hybrid DFT (HSE06) gives D022 TaAl3 [I4/mmm] (+1.5% shear strain between [100] and [001]) a computed band gap of 0.0 eV. When unstrained TaAl3 (I4/mmm) is measured, the band gap is 0 eV (metallic, no gap). DFT (LDA) gives SrCu<sub>2</sub>O<sub>2</sub> [I4<sub>1</sub>/amd, No. 141] (uniaxial strain ∥ [001]: +2%) a computed band gap of 1.8 eV. Experimentally, unstrained SrCu2O2 (I41/amd) has a band gap of 3.3 eV (298 K). DFT (LDA) predicts that TaNbCuAl<sub>3</sub> [R3m, No. 160] has a computed band gap of 0.0 eV. mTASK gives MgCdGe<sub>2</sub>As<sub>4</sub> [I-4, No. 82] (uniaxial strain ∥ [100]: +2%) a computed band gap of 1.3 eV. TPSS predicts that Ti<sub>4</sub>Ru<sub>3</sub>Cu [Pmmm, No. 47] has a computed band gap of 0.0 eV. hybrid DFT (HSE06) predicts that PtSBr<sub>2</sub> [P2<sub>1</sub>/m, No. 11] has a computed band gap of 2.1 eV. hybrid DFT (HSE06) predicts that Sr<sub>2</sub>Cu [I4/mmm, No. 139] (cell parameters taken from Sr<sub>2</sub>Au) has a computed band gap of 0.0 eV. hybrid DFT (HSE06) gives NaLuO2 [P63/mmc] (at 2 GPa) a computed band gap of 5.4 eV. AM05 gives CaMg2La [Immm] a computed band gap of 0.0 eV. DFT (r2SCAN) predicts that MgTiIrPt [I-4m2] has a computed band gap of 0.0 eV. vdW-DF-cx gives MoZn<sub>6</sub> [Fm-3m, No. 225] a computed band gap of 0.0 eV. hybrid DFT (HSE06) gives Ca<sub>2</sub>VO<sub>3</sub> [Immm, No. 71] (uniaxial strain ∥ [010]: +1.6%) a computed band gap of 3.5 eV. MVS gives SrTiO<sub>3</sub> [P2<sub>1</sub>/m, No. 11] a computed band gap of 4.6 eV. In the lab, SrTiO3 (perovskite) shows a band gap of 3.2 eV (approximate value). hybrid DFT (HSE06) gives Mg6CuGa2 [P-62m] a computed band gap of 0.0 eV. LC-ωPBE gives Pb<sub>3</sub>Zn<sub>2</sub>S<sub>2</sub>Se<sub>3</sub> [R3m, No. 160] a computed band gap of 5.3 eV. DD-PBE0 gives ScIn<sub>2</sub>AlN<sub>4</sub> [R-3m, No. 166] a computed band gap of 2.7 eV.